Computed values

We ran harmonic transition-state theory on r²SCAN+rVV10//rev-vdW-DF2 on iodine loss from adsorbed CH₃CH₂I (CH₃CH₂I* → C₂H₅* + I*) on the Ru(0001) slab carrying 1.9 preadsorbed C5H4Me groups per nm² (periodic surface cell of 1.59 square nanometres) (remark: the same calculation in rev-vdW-DF2 missed its lab check on clean surfaces' barriers; further bonds break past the saddle) and found that its log10 of the forward rate constant in s⁻¹ (200 °C) is 12.0, its log10 of the forward rate constant in s⁻¹ (300 °C) is 12.1, its log10 of the forward rate constant in s⁻¹ (400 °C) is 12.2 and its log10 of the backward rate constant in s⁻¹ (300 °C, per site at unit coverages) is -4.3.
When a P atom (bonded to 3 H, and to Al of the surface) of intact adsorbed PH3 on AlN(0001) slab with three F adatoms per four first-layer Al atoms (surface concentration Γ = 1.00 nm⁻²) is calculated with r²SCAN on r²SCAN+rVV10 geometries (remark: the slab has an unscreened polarization field; a bond of the surface opens), the Bader charge of P (ground state) is 1.35 e, the Bader charge of P (with the core hole, counting its charge) is 0.07 e and the adsorbate's gain of Bader electrons with the core hole (which overstates the charge transfer) is 0.20.
When the reaction AlCpI* → Al(Cp)* + I* on Al-terminated D023-ZrAl3(110) is calculated with optB88-vdW//rev-vdW-DF2 (remark: this method puts whole depositions too far uphill), the reaction energy (each species adsorbed separately) is -0.11 eV.
When a rhodium atom occupying a zirconium lattice site (Rh(Zr)) in monoclinic ZrO₂ (space group P2₁/c) (charge +2, spin 3/2, about C1 symmetry, nucleus: Rh with 6 O at 1.83 to 2.13 Å, part of the defect and with the most spin) is calculated with HSE06 hybrid DFT (remark: transition-metal guests' couplings missed their lab check; a lower, rearranged state exists; the orbital term is left out, and may be large), the principal ¹⁰³Rh hyperfine value (smallest in size) is 12.4 MHz, the principal ¹⁰³Rh hyperfine value (middle in size) is 32.2 MHz, the principal ¹⁰³Rh hyperfine value (largest in size) is 34.5 MHz and the core-polarization part of the isotropic ¹⁰³Rh hyperfine coupling is 8.36 MHz.